First-principles data

| Formula | Case | Method | Remark | Newly formed H-O bond length in the product [Å] | Newly formed C-O bond length in the product [Å] |
|---|---|---|---|---|---|
| SiOCH, modeled as methylated amorphous SiO2 with 2.8 Si-CH3 and 1.4 OH per nm² | reaction O-H* + butanal → O-(butanal·H)*, 1.45 nm² supercell | r2SCAN+rVV10 | one patch of a glass that a learned potential made; the slab may have a lower form | 0.96 | 1.43 |